DFT results

[DFT (LDA)] Al2Se2Te (space group I41md): calculated smallest direct gap = 2.396 eV
[vdW-DF-C09] AuRhSe2 (space group R-3m) (remark: doubtful: the gap is so narrow that the bands may be crossed or inverted): calculated smallest direct gap = 0.724 eV
[hybrid DFT (HSE06)] AlLuMgO4 (space group Imma): calculated smallest direct gap = 5.042 eV
[r2SCANh] B3P2Sb (space group Imm2), under 2 GPa: calculated smallest direct gap = 1.467 eV
[DFT (PBEsol)] MgZrN2 (space group I41/amd), -1% biaxial strain in the (001) plane: calculated smallest direct gap = 0.510 eV
[hybrid DFT (HSE06)] CuRb3I2 (space group Immm), +1.5% biaxial strain parallel to (001), zero out-of-plane strain: calculated smallest direct gap = 2.726 eV, ΔE vs. the undeformed cell = 1.365 meV per atom, average of the two in-plane principal stresses (tension taken as positive) = 0.278 GPa
[hybrid DFT (HSE06)] LaSeO3H (space group P21/m): calculated smallest direct gap = 4.262 eV
[DD-RSH-CAM] LiCdPTe4 (space group I-4): calculated smallest direct gap = 2.063 eV
[DD-r2SCANH] BiCdKCl6 (space group P312): calculated smallest direct gap = 6.478 eV
[rVV10] ordered BiSeI0.5Br0.5 (space group Pm), uniaxially strained by +2.4% along [001], zero transverse strain: calculated smallest direct gap = 1.178 eV
[TPSSh] ordered In0.2Ga0.6Al0.2As (space group Imm2): calculated smallest direct gap = 1.099 eV
[hybrid DFT (HSE06)] ordered Mg0.5Hg0.5S0.75Se0.25 (space group R3m): calculated smallest direct gap = 1.125 eV